DFT results

Within r2SCAN+U+rVV10, tetragonal TlAgCoCl4 (I-4) is found to have an energy above the convex hull of 94 meV atom⁻¹, a density of 4.24 g/cm3 and a formation energy per atom including spin-orbit coupling of -0.853 eV/atom.
monoclinic Ba3Zn2Sb4 (C2/m) was studied in r2SCAN+rVV10, where its Fermi-level density of states equals 0.29 per eV per atom.
V2Cr2Al (R-3m) was studied in r2SCAN, where its bulk modulus K equals 99 GPa.
Within r2SCAN, hexagonal LaYPt4In2 (P-6m2) is found to have a Fermi-level density of states of 0.49 per eV per atom.
Within r2SCAN+U, monoclinic RaU(PO4)2 (C2/c) is found to have a mh* along b of 13 m₀ and an effective mass of holes in the c direction of 16 m₀.
Within r2SCAN, tetragonal LaCo2Si2 (P4/nmm) is found to have an average Bader volume per La atom of 19.4 Å^3, an average Bader volume per Co atom of 14.4 Å^3 and an average Bader volume per Si atom of 15.4 Å^3.
orthorhombic CrMnAs2 (Pmma) was studied in r2SCAN, where its EFG Vzz (Cr) equals -1.91 ×10²¹ V/m², its asymmetry parameter of the electric field gradient at Cr equals 0.11, its Cr NQCC (absolute value) equals 6.91 MHz, its maximum chromium nuclear quadrupole resonance (NQR) frequency equals 3.46 MHz, its EFG Vzz (Mn) equals -1.85 ×10²¹ V/m² and its asymmetry parameter of the electric field gradient at Mn equals 0.06.
Within r2SCAN, monoclinic SrZnF4 (P21/c) is found to have an n-type DOS effective mass of 0.55 m₀, an effective conduction band density of states (300 K) of 1e+19 cm⁻³, an energy separation to the next conduction band of 2.34 eV, an effective mass (holes) of 2.8 m₀, a mh* (DOS) of 9.8 m₀ and a VB effective density of states at room temperature of 7.7e+20 cm⁻³.